DFT results

At the r²SCAN level, Ba4CuO4 [Cm] shows a theoretical band gap of 0.41 eV.
At the r2SCAN+U level, Ca<sub>2</sub>FeO<sub>6</sub>Rh [P2<sub>1</sub>/c] shows a density of 4.95 g/cm³ and an energy above competing phases of 6 meV/atom.
According to HSE, Br<sub>6</sub>CaCl<sub>6</sub>Cr<sub>3</sub>CsRb<sub>3</sub> [R-3] has a theoretical band gap of 2.13 eV.
At the GGA-PBEsol level, Ga<sub>3</sub>MoZr [Pc] shows a volume of 16.0 Å³/atom.
At the r2SCAN+U level, Ca<sub>4</sub>O<sub>7</sub>V<sub>3</sub> [R-3m] shows a magnetic moment of 0.00 μB/atom.
According to r²SCAN, CoIr<sub>2</sub>Ni [I-4m2] has a density of 16.64 g/cm³, an energy above competing phases of 35 meV/atom, a cohesive energy of 5.89 eV/atom and a states at Fermi level of 0.73 per eV per atom.
At the r2SCAN+U+rVV10 level, CCoO<sub>6</sub>W [Pc] shows a theoretical least direct gap of 3.16 eV.
At the r²SCAN level, a (011) slab of AlCo<sub>3</sub>NiSi<sub>3</sub> [P1] (no spin) shows a surface energy of 2.12 J/m2.